Simulation summary

YTaW4 (space group F-43m, cubic), neutral Y vacancy defect (VY), 24 atoms/cell by DFT-PBEsol -> average displacement of first-nearest-neighbor atoms away from the defect site -0.036 Å, largest atomic shift in the host crystal 0.040 Å
In4P3As (space group R3m, rhombohedral), neutral In on the P site (InP) (site 1 of 3), 32 atoms/cell by DFT-PBE -> average displacement of first-nearest-neighbor atoms away from the defect site 0.176 Å, largest atomic shift in the host crystal 0.242 Å
cubic SrTiO3, neutral Ti vacancy defect (VTi), 35 atoms/cell by DFT-PBEsol -> average displacement of first-nearest-neighbor atoms away from the defect site 0.124 Å, largest atomic shift in the host crystal 0.207 Å
GaScO3 (space group R32, rhombohedral), neutral Ga vacancy defect (VGa), 40 atoms/cell by DFT-PBEsol -> average displacement of first-nearest-neighbor atoms away from the defect site 0.227 Å, largest atomic shift in the host crystal 0.281 Å
InAlS3 (space group P63/mmc), neutral In vacancy, 30-atom cell by DFT (LDA) -> average displacement of first-nearest-neighbor atoms away from the defect site -0.025 Å, largest atomic shift in the host crystal 0.214 Å
In2Ga3PAs4 (space group Cm, monoclinic), neutral Ga vacancy defect (VGa) (site 1 of 3), 30 atoms/cell by DFT-PBEsol -> average displacement of first-nearest-neighbor atoms away from the defect site -0.241 Å, largest atomic shift in the host crystal 0.307 Å
LiAu2 (space group P-3m1, trigonal), neutral Au vacancy defect (VAu), biaxial ε_∥ = +1.2% in (0001) ({111} in cubic indices), 27 atoms/cell by DFT-PBEsol -> average displacement of first-nearest-neighbor atoms away from the defect site -0.037 Å, largest atomic shift in the host crystal 0.055 Å
Ga3PAsSb (space group P3m1, trigonal), neutral P on the As site (PAs), 24 atoms/cell by DFT-PBEsol -> average displacement of first-nearest-neighbor atoms away from the defect site -0.062 Å, largest atomic shift in the host crystal 0.066 Å
HfSTe (space group P3m1), neutral S-on-Te antisite, 27-atom cell by PBE+D3(BJ) -> average displacement of first-nearest-neighbor atoms away from the defect site -0.045 Å, largest atomic shift in the host crystal 0.055 Å
LiMnAs (space group P4/nmm), neutral Li-on-As antisite, 24-atom cell by DFT-PBEsol -> average displacement of first-nearest-neighbor atoms away from the defect site 0.041 Å, largest atomic shift in the host crystal 0.186 Å
KNi2Se2 (space group I4/mmm, tetragonal), neutral Ni vacancy defect (VNi), 25 atoms/cell by DFT-PBEsol -> average displacement of first-nearest-neighbor atoms away from the defect site -0.020 Å, largest atomic shift in the host crystal 0.044 Å
Cd6TeS3Se2 (space group Cm, monoclinic), neutral Se vacancy defect (VSe) (site 2 of 2), 36 atoms/cell by DFT (r2SCAN) -> average displacement of first-nearest-neighbor atoms away from the defect site -0.246 Å, largest atomic shift in the host crystal 0.805 Å